First-principles data

GaN(11-20) (clean surface), reaction N2H4(g) → N2H3* + H* (dissociative adsorption; N2H3 goes to the Ga atom and H to the N atom) at two bonded surface atoms (bare Ga and bare N), 1.14 nm² surface cell by transition-state theory on HSE06-D3(BJ)//r²SCAN+rVV10 (remark: r2SCAN+rVV10 missed its lab check on barriers) → log10(r/s⁻¹) per free site from the gas at 1 Torr and 700 °C 4.0, log10(r/s⁻¹) per free site from the gas at 1 Torr and 900 °C 3.7, log10(r/s⁻¹) per free site from the gas at 1 Torr and 1100 °C 3.6, log10(k_f/s⁻¹) at 700 °C starting from the adsorbed pre-reaction complex 6.2, log10(k_f/s⁻¹) at 900 °C starting from the adsorbed pre-reaction complex 7.6, log10(k_f/s⁻¹) at 1100 °C starting from the adsorbed pre-reaction complex 8.6
hydroxylated (0001) surface of α-quartz SiO2 with 9.7 geminal Si-OH groups per nm², etch step (*O)SiF3 + H2(g) → *OH + SiHF3(g) (H2 breaking the last Si-O back bond; once the site has reacted with 1 HF), 1.44 nm² supercell by transition-state theory on HSE06-D3(BJ)//r²SCAN+rVV10 with a ωB97M-V cluster correction (remark: r2SCAN+rVV10 missed its lab check on barriers) → log10(r/s⁻¹) for barrier crossing per vacant site from the gas at 1 Torr and 25 °C -34.8, log10(r/s⁻¹) for barrier crossing per vacant site from the gas at 1 Torr and 250 °C -18.6, log10(r/s⁻¹) for barrier crossing per vacant site from the gas at 1 Torr and 600 °C -10.1
InP(110) (clean surface), reaction AsH3(g) → AsH2* + H* (dissociative adsorption; AsH2 goes to the In atom and H to the P atom) at two bonded surface atoms (bare In and bare P), 1.47 nm² surface cell by transition-state theory on rev-vdW-DF2//r²SCAN+rVV10 (remark: r2SCAN+rVV10 missed its lab check on barriers) → log10(r/s⁻¹) per free site from the gas at 1 Torr and 400 °C -1.0, log10(r/s⁻¹) per free site from the gas at 1 Torr and 550 °C -0.3, log10(r/s⁻¹) per free site from the gas at 1 Torr and 700 °C 0.3, log10(k_f/s⁻¹) at 400 °C starting from the adsorbed pre-reaction complex 5.2, log10(k_f/s⁻¹) at 550 °C starting from the adsorbed pre-reaction complex 6.5, log10(k_f/s⁻¹) at 700 °C starting from the adsorbed pre-reaction complex 7.4
hydrogen-covered germanium (111) surface, reaction PH3(g) + H* → PH2* + H2(g) (exchange with a surface group; the two bonds swap partners) at a surface Ge atom, surface cell area 1.25 nm² by transition-state theory on HSE06-D3(BJ)//r²SCAN+rVV10 with a ωB97M-V cluster correction (remark: not checked against measurements) → log10(rate/s⁻¹) per free site from the gas at 1 Torr, 300 °C -16.2, log10(rate/s⁻¹) per free site from the gas at 1 Torr, 400 °C -13.3, log10(rate/s⁻¹) per free site from the gas at 1 Torr, 500 °C -11.1, lg(k/s⁻¹), adsorbed state → TS, at 300 °C -8.7
stepped silicon (001)-(2×1) surface, rebonded SB edge structure, all other surface sites capped by H, reaction SiH2Cl2(g) → SiHCl2* + H* (dissociative adsorption) at two neighbouring rebonded atoms at a step's foot (bare Si and bare Si), surface cell area 4.73 nm² by transition-state theory on rev-vdW-DF2//r²SCAN+rVV10 (remark: r2SCAN+rVV10 missed its lab check on barriers; a barrierless path may exist) → log10(rate/s⁻¹) per free site from the gas at 1 Torr, 600 °C 4.5, log10(rate/s⁻¹) per free site from the gas at 1 Torr, 800 °C 4.1, log10(rate/s⁻¹) per free site from the gas at 1 Torr, 1000 °C 3.9
clean Si(001)-(2×1) with a subsurface Sb atom under the reaction site, reaction SiH2Cl2(g) → SiHCl2* + H* (dissociative adsorption) at the two atoms of one dimer (bare Si and bare Si), surface cell area 2.36 nm² by transition-state theory on RPBE//r²SCAN+rVV10 (remark: r2SCAN+rVV10 missed its lab check on barriers) → log10(rate/s⁻¹) per free site from the gas at 1 Torr, 400 °C -3.0, log10(rate/s⁻¹) per free site from the gas at 1 Torr, 600 °C -2.0, log10(rate/s⁻¹) per free site from the gas at 1 Torr, 800 °C -1.3, log10(rate/s⁻¹) per free site from the gas at 1 Torr, 1000 °C -0.9
Si0.5Ge0.5(100) 2×1 with a single H bonded to each dimer atom, etch step (*Ge)2(*GeH)SiF + HF(g) → (*Ge)2SiF2 + *GeH2 (HF breaking the Si-Ge dimer bond), one Si at the site coordinated before the step to F at 1.61 Å and Ge at 2.38, 2.39 and 2.45 Å, 1.22 nm² simulation cell by transition-state theory on rev-vdW-DF2//r²SCAN+rVV10 (remark: r2SCAN+rVV10 missed its lab check on barriers; one random arrangement of the alloy) → log10(rate/s⁻¹) per free site, from the gas at 1 Torr and 25 °C -12.9, log10(rate/s⁻¹) per free site, from the gas at 1 Torr and 250 °C -6.0, log10(rate/s⁻¹) per free site, from the gas at 1 Torr and 600 °C -2.2, log10 of the rate coefficient in s⁻¹ for crossing the activation barrier from the adsorbed state, 25 °C -7.4, log10 of the rate coefficient in s⁻¹ for crossing the activation barrier from the adsorbed state, 250 °C 1.0
non-crystalline Si3N4 with areal densities of 4.3 fluorine atoms/nm² and 4.3 NH groups/nm², etch step (*N)SiF3 + H2O(g) → *NH + SiF3(OH)(g) (H2O breaking the last Si-N back bond; once the site has reacted with 2 HF), at the Si atom initially coordinated to three F at 1.57, 1.57 and 1.58 Å and one N at 1.68 Å, breaking the 1.68 Å bond, 1.16 nm² supercell by transition-state theory on RPBE//r²SCAN+rVV10 (remark: r2SCAN+rVV10 missed its lab check on barriers; a higher saddle may lie on the way; its edge-sharing tetrahedra may be unusually reactive; one patch of a glass that a learned potential made; one site of one small amorphous model; the reference surface relaxed to a lower form; the surface is metastable, as it has a lower form) → log10(r/s⁻¹) for barrier crossing per vacant site from the gas at 1 Torr and 25 °C -15.9, log10(r/s⁻¹) for barrier crossing per vacant site from the gas at 1 Torr and 250 °C -8.4, log10(r/s⁻¹) for barrier crossing per vacant site from the gas at 1 Torr and 600 °C -4.2, log₁₀[k(25 °C)/s⁻¹] for reaction from the adsorbed complex -8.1
fluorinated m-HfO2(-111) with 18.3 F/nm², etch step *HfF4 + HCl(g) → *HfF4-Cl + H (on 1 O) (HCl splitting its H-Cl bond), initial bond lengths at one Hf site: Hf–O 1.96, 1.98, 2.22 Å, Hf–F 2.01, 2.05, 2.14, 2.34 Å, cell area 1.31 nm² by transition-state theory on ωB97M-V//r²SCAN+rVV10 (remark: not checked against measurements; the surface is metastable, as it has a lower form) → log10(rate/s⁻¹) per free site, from the gas at 1 Torr and 25 °C -11.8, log10(rate/s⁻¹) per free site, from the gas at 1 Torr and 250 °C -5.8, log10(rate/s⁻¹) per free site, from the gas at 1 Torr and 600 °C -2.6, log10 of the rate coefficient in s⁻¹ for crossing the activation barrier from the adsorbed state, 25 °C -7.1, log10 of the rate coefficient in s⁻¹ for crossing the activation barrier from the adsorbed state, 250 °C 1.1, log10 of the rate coefficient in s⁻¹ for crossing the activation barrier from the adsorbed state, 600 °C 5.5